Computed values

Ag4Ga4S5Se3 in P1; GGA-PBEsol; directional harmonic mean hole mass ⟨1/mh*⟩⁻¹: 0.308 m_0; arithmetic mean of the Voigt and Reuss shear moduli: 20.67 GPa; Young's modulus (Voigt–Reuss–Hill average): 56.14 GPa; maximum phonon frequency at Γ (simulation cell): 351.2 cm-1; AgGaS2–AgGaSe2 mixing energy (Pna21 endmembers as reference): 4.808 meV per atom; polycrystalline Poisson's ratio ν (Hill average): 0.358
Ag2CdS3SiTe in Cm; TM; directional harmonic mean hole mass ⟨1/mh*⟩⁻¹: 0.847 m_0
AgBS2 in P21; LDA; directional harmonic mean hole mass ⟨1/mh*⟩⁻¹: 1.269 m_0
In2STe in R3m; LDA; directional harmonic mean hole mass ⟨1/mh*⟩⁻¹: 0.306 m_0
I6Mg2Mn in P-31m; r²SCAN (remark: doubtful); directional harmonic mean hole mass ⟨1/mh*⟩⁻¹: 1.127 m_0
Ba4BiOSb in I4mm; MS1; directional harmonic mean hole mass ⟨1/mh*⟩⁻¹: 0.266 m_0
OS2Sb2 in Cmc21; GGA-PBEsol; directional harmonic mean hole mass ⟨1/mh*⟩⁻¹: 0.388 m_0; arithmetic mean of the Voigt and Reuss shear moduli: 16.95 GPa; Young's modulus (Voigt–Reuss–Hill average): 45.14 GPa; polycrystalline Poisson's ratio ν (Hill average): 0.332; longitudinal sound velocity vl (polycrystalline): 3.600 km/s
ZrSnPtSe4S2 in Cm; MS1; directional harmonic mean hole mass ⟨1/mh*⟩⁻¹: 0.618 m_0
AuHg4In2LiS8 in Pm; PBEsol+D3(BJ); directional harmonic mean hole mass ⟨1/mh*⟩⁻¹: 1.794 m_0
MgSe2Zr in P63/mmc; HSE (remark: doubtful); directional harmonic mean hole mass ⟨1/mh*⟩⁻¹: 0.338 m_0
MgRb2SnTe4 in I-42m; r²SCAN; directional harmonic mean hole mass ⟨1/mh*⟩⁻¹: 0.746 m_0; arithmetic mean of the Voigt and Reuss shear moduli: 10.68 GPa; Young's modulus (Voigt–Reuss–Hill average): 26.62 GPa; C11: 29.89 GPa; C12: 10.11 GPa; C13: 7.84 GPa
3R-CCl2Lu2, freestanding sheet, 1 layer; LDA; directional harmonic mean hole mass ⟨1/mh*⟩⁻¹: 0.700 m_0
Al4S4SeTe in Cm; rev-vdW-DF2; directional harmonic mean hole mass ⟨1/mh*⟩⁻¹: 0.402 m_0; arithmetic mean of the Voigt and Reuss shear moduli: 18.62 GPa; Young's modulus (Voigt–Reuss–Hill average): 46.77 GPa; maximum phonon frequency at Γ (simulation cell): 472.2 cm-1; Al2S2Se–Al2S2Te mixing energy (C2/m endmembers as reference): 4.729 meV per atom; polycrystalline Poisson's ratio ν (Hill average): 0.256
CaO8P2Sn in C2/m; r²SCAN+rVV10 (remark: doubtful); directional harmonic mean hole mass ⟨1/mh*⟩⁻¹: 1.958 m_0
PtS6SnTi in R3; rVV10; directional harmonic mean hole mass ⟨1/mh*⟩⁻¹: 0.956 m_0
Ge2Li4OS5 in Cm; GGA-PBEsol; directional harmonic mean hole mass ⟨1/mh*⟩⁻¹: 0.885 m_0; Li2GeO3–Li2GeS3 mixing energy (Imm2 endmembers as reference): 77.13 meV per atom
Al4AsGa2P5 in P1; MS2; directional harmonic mean hole mass ⟨1/mh*⟩⁻¹: 0.395 m_0; Ga6AsP5–Al6AsP5 mixing energy (R3 endmembers as reference): 1.859 meV per atom
La2O6ScY in P-6m2; r²SCAN; directional harmonic mean hole mass ⟨1/mh*⟩⁻¹: 1.592 m_0; LaScO3–LaYO3 mixing energy (P-6m2 endmembers as reference): 15.57 meV per atom
CsRbLi2Br4 in Imm2; r²SCAN (remark: doubtful); directional harmonic mean hole mass ⟨1/mh*⟩⁻¹: 1.286 m_0
Mg2BrI3 in Pm; r²SCAN+rVV10; directional harmonic mean hole mass ⟨1/mh*⟩⁻¹: 0.708 m_0
Br6In2Zr in R-3; TASK (remark: doubtful); directional harmonic mean hole mass ⟨1/mh*⟩⁻¹: 1.162 m_0
O4SiSr2 in P21/m; r²SCAN+D3(BJ) (remark: doubtful); directional harmonic mean hole mass ⟨1/mh*⟩⁻¹: 3.297 m_0
AgLi2S3SeV in Cm; GGA-PBEsol (remark: doubtful); directional harmonic mean hole mass ⟨1/mh*⟩⁻¹: 1.318 m_0
Ba4TeSe3S4 in Cm; rev-vdW-DF2; directional harmonic mean hole mass ⟨1/mh*⟩⁻¹: 0.563 m_0; BaSeS–BaTeS mixing energy (Cmcm endmembers as reference): 2.582 meV per atom